Simulation summary

Crystal, Symmetry, Case, Theory, Remark, Result
Ti4Fe5Al, P4/mmm, "(110) surface, 8.2 Å film", GGA-PBEsol, -, net spin moment 0.26 Bohr magnetons per atom
GaAl2C, P63/mmc, "(10-10) surface, 7.9 Å film", GGA-PBEsol, -, density of electronic states g(E) within roughly 0.2 eV on either side of the Fermi level 0.151 states/eV per atom
rhombohedral PdBi2MnO6, #146, "Cr dopant on a Mn site, site fraction 1/4", r2SCAN+rVV10, "not the ground state; doubtful: the cells may be in different spin or electronic states, so their differences needn't come from the stated change", substitution energy E_sub 0.31 eV
Ru3Rh2CoAl6, Immm, "neutral Co-on-Ru antisite (site 2 of 2), 24-atom cell", HISS, -, density of electronic states g(E) within roughly 0.4 eV on either side of the Fermi level 0.183 states/eV per atom
cubic TiRuRhAl(1 1 0) surface, #216, thickness t = 4.3 Å, GGA-PBEsol, -, WF 4.72 eV
Sr4RhAg2, -, "slab model of the (110) surface, film thickness ~13 Å, plane indexed on the ordered lattice, Ba replacing the outermost Sr atoms", HSE, -, density of electronic states g(E) within roughly 0.2 eV on either side of the Fermi level 0.576 states/eV per atom
monoclinic InAl2Sb3(0 1 0) surface, #9, thickness t = 13.3 Å, GGA-PBEsol, -, computed band gap E_g 0.65 eV
WCr5, C2/m, "(100) surface, 8.6 Å film", PET-OMat-S (machine-learned potential), -, E_surf 3.20 J m⁻²
Ga2BiSb, P-4m2, -, LDA, doubtful: it includes the strain energy of another functional's geometry, "energy of mixing ΔE_mix (reference states: GaSb and GaBi, both in space group F-43m) 6.358 meV atom⁻¹"
rhombohedral IrNi(10-10) surface, #166, thickness t = 4.6 Å, HSE, -, WF 5.18 eV
Ru2GeSi, Fm-3m, "neutral Si vacancy, 32-atom cell, from the pure elements", GGA-PBEsol, -, defect formation enthalpy ΔH_f 1.77 eV
orthorhombic Zn3Ta2NbF18, #71, -, r²SCAN, -, average distance d_avg from Ta to the 6 nearest atoms 1.968 Å